{"formula": "Ta4Al2CN", "sg": "P-3m1", "case": "S substituting for N, 1 in 4", "xc": "WC", "density of states within about 0.4 eV of the Fermi energy [states/eV per atom]": 0.371}
{"formula": "VPd14Al", "sg": "P4/mmm, no. 123", "case": "neutral Pd vacancy (site 2 of 5), 32-atom cell", "xc": "MS-PBEl", "density of states within about 0.4 eV of the Fermi energy [states/eV per atom]": 1.123, "spin polarization around the Fermi energy [%]": 14.38, "net spin magnetization integrated over the cell [Bohr magnetons]": 0.937, "highest spin moment of any atom [Bohr magnetons]": 1.426}
{"formula": "Sr4Ga3Ge", "sg": "Pmm2, no. 25", "xc": "r2SCAN+D3(BJ)", "density of states within about 0.4 eV of the Fermi energy [states/eV per atom]": 0.604}
{"formula": "Ba3Cu2Si4", "sg": "C2/m, no. 12", "case": "neutral Si vacancy (next to 2 Cu and 1 Si), 27-atom cell", "xc": "DFT-HSE06", "density of states within about 0.4 eV of the Fermi energy [states/eV per atom]": 0.371}
{"formula": "SrAg8Ga4", "sg": "C2/m, no. 12", "case": "neutral Ag vacancy (10-fold site), 26-atom cell", "xc": "r2SCAN+SOC", "density of states within about 0.4 eV of the Fermi energy [states/eV per atom]": 0.308}
{"formula": "Zr3CuAl3Ge2", "sg": "P-62m, no. 189", "case": "neutral Al-on-Ge antisite defect, 27-atom cell", "xc": "DFT (LDA)", "density of states within about 0.4 eV of the Fermi energy [states/eV per atom]": 0.411}
{"formula": "WRu2Ni2", "sg": "Fmm2", "xc": "DFT-r2SCAN", "density of states within about 0.4 eV of the Fermi energy [states/eV per atom]": 1.182, "arithmetic mean of the Voigt and Reuss shear moduli [GPa]": 108.2, "isotropic Young's modulus in the Voigt–Reuss–Hill (VRH) scheme [GPa]": 287.5, "isotropic Poisson ratio (VRH)": 0.329, "aggregate compressional wave velocity VP [km/s]": 5.703, "isotropic aggregate VS [km/s]": 2.882}
{"formula": "Pd6AgSb", "sg": "P4/mmm, no. 123", "case": "substitutional Li impurity at the Ag site, 1 in 4", "xc": "DFT-r2SCAN", "density of states within about 0.4 eV of the Fermi energy [states/eV per atom]": 0.724}
{"formula": "La3P2S", "sg": "P-3m1, no. 164", "case": "neutral La vacancy (next to 3 P and 3 S), 54-atom cell", "xc": "DFT (LDA)", "remark": "doubtful", "density of states within about 0.4 eV of the Fermi energy [states/eV per atom]": 0.219}
{"formula": "Zr6AlAs2", "sg": "P-62m, no. 189", "xc": "DFT (LDA)", "density of states within about 0.4 eV of the Fermi energy [states/eV per atom]": 0.591}
{"formula": "Fe3Ir", "sg": "Fm-3m, no. 225", "xc": "DFT-r2SCAN", "density of states within about 0.4 eV of the Fermi energy [states/eV per atom]": 0.443, "spin polarization around the Fermi energy [%]": -27.57, "highest spin moment of any atom [Bohr magnetons]": 3.074}
{"formula": "YB4", "sg": "P4/mbm", "case": "Lu substituting for Y, 1 in 8", "xc": "DFT (LDA)", "density of states within about 0.4 eV of the Fermi energy [states/eV per atom]": 0.117}
{"formula": "Sc2NiAl8", "sg": "P4/mmm, no. 123", "case": "substitutional Ti impurity at the Sc site, 1 in 8", "xc": "DFT-HSE06", "density of states within about 0.4 eV of the Fermi energy [states/eV per atom]": 0.268}
{"formula": "NbFeRh6", "sg": "P4/mmm, no. 123", "case": "neutral Rh vacancy (site 2 of 2), 32-atom cell", "xc": "DFT-PBEsol", "density of states within about 0.4 eV of the Fermi energy [states/eV per atom]": 0.913, "spin polarization around the Fermi energy [%]": 6.41, "net spin magnetization integrated over the cell [Bohr magnetons]": 14.24, "highest spin moment of any atom [Bohr magnetons]": 3.062}
{"formula": "ZrMo3C2N2", "sg": "C2/m, no. 12", "case": "neutral C-on-N antisite defect, 32-atom cell", "xc": "DFT-PBEsol", "density of states within about 0.4 eV of the Fermi energy [states/eV per atom]": 0.339}
{"formula": "Hf2Co3NiSi4", "sg": "P-4m2, no. 115", "xc": "DFT-PBEsol", "density of states within about 0.4 eV of the Fermi energy [states/eV per atom]": 0.586, "spin polarization around the Fermi energy [%]": 0.68, "highest spin moment of any atom [Bohr magnetons]": 0.343}
{"formula": "Ag4Si", "sg": "Cc, no. 9", "case": "substitutional Al impurity at the Si site, 1 in 6", "xc": "DFT-r2SCAN", "density of states within about 0.4 eV of the Fermi energy [states/eV per atom]": 0.221}
{"formula": "Ru3PtNi3Ge4", "sg": "P3m1, no. 156", "case": "neutral O interstitial defect, 33-atom cell", "xc": "DFT-r2SCAN", "density of states within about 0.4 eV of the Fermi energy [states/eV per atom]": 0.619}
{"formula": "BaIr8P4", "sg": "P-1, no. 2", "xc": "TM", "density of states within about 0.4 eV of the Fermi energy [states/eV per atom]": 0.424}
{"formula": "SrCa2ZnN", "sg": "P4/mmm", "case": "neutral N interstitial, 30-atom cell", "xc": "HISS", "density of states within about 0.4 eV of the Fermi energy [states/eV per atom]": 0.470}
{"formula": "Ba2Pd3AuSn4", "sg": "P-4m2", "xc": "DFT-r2SCAN", "density of states within about 0.4 eV of the Fermi energy [states/eV per atom]": 0.503}
{"formula": "Ca3Ag2Zn", "sg": "Cmmm, no. 65", "case": "neutral H interstitial defect, 24-atom cell", "xc": "SG4", "density of states within about 0.4 eV of the Fermi energy [states/eV per atom]": 0.655}
{"formula": "Pd9Ag2Sn", "sg": "P4/mmm, no. 123", "case": "substitutional In impurity at the Sn site, 1 in 4", "xc": "WC", "density of states within about 0.4 eV of the Fermi energy [states/eV per atom]": 0.881}
{"formula": "ordered Sn1.5Si2.5GeC3", "sg": "P1, no. 1", "case": "substitutional P impurity at the C site (site 4 of 6), 1 in 12", "xc": "MS-B86bl", "remark": "doubtful: the cells may differ in a second way, such as a distortion that only some of them made, so their differences needn't come from the stated change", "density of states within about 0.4 eV of the Fermi energy [states/eV per atom]": 0.176}
{"formula": "Ta3W13", "sg": "Amm2, no. 38", "xc": "DFT-PBEsol", "density of states within about 0.4 eV of the Fermi energy [states/eV per atom]": 0.398}
{"formula": "TaW3S2Se6", "sg": "Pmm2, no. 25", "case": "substitutional Cl impurity at the Se site (site 1 of 3), 1 in 12", "xc": "rVV10", "density of states within about 0.4 eV of the Fermi energy [states/eV per atom]": 0.295}
{"formula": "Ta2CuAl5", "sg": "P4/mmm", "case": "neutral Al vacancy (next to 8 Al and 4 Ta), 32-atom cell", "xc": "r2SCAN+SOC", "density of states within about 0.4 eV of the Fermi energy [states/eV per atom]": 0.654}
{"formula": "MgFeIr2", "sg": "P4/mmm", "case": "neutral Ir vacancy, 32-atom cell", "xc": "AM05", "density of states within about 0.4 eV of the Fermi energy [states/eV per atom]": 0.892, "net spin magnetization integrated over the cell [Bohr magnetons]": 0.001, "highest spin moment of any atom [Bohr magnetons]": 2.228}
{"formula": "La8GeTe4S3", "sg": "R-3m, no. 166", "xc": "DFT-r2SCAN", "density of states within about 0.4 eV of the Fermi energy [states/eV per atom]": 0.455}
{"formula": "TaAl2", "sg": "Pnma, no. 62", "case": "neutral O interstitial defect, 24-atom cell", "xc": "DFT (LDA)", "density of states within about 0.4 eV of the Fermi energy [states/eV per atom]": 0.391}
{"formula": "PdAg8", "sg": "I4/mmm, no. 139", "xc": "DFT-r2SCAN", "density of states within about 0.4 eV of the Fermi energy [states/eV per atom]": 0.215}
{"formula": "CaY2Cu", "sg": "P4/mmm, no. 123", "case": "substitutional Zn impurity at the Cu site, 1 in 8", "xc": "DFT-PBEsol", "density of states within about 0.4 eV of the Fermi energy [states/eV per atom]": 1.248}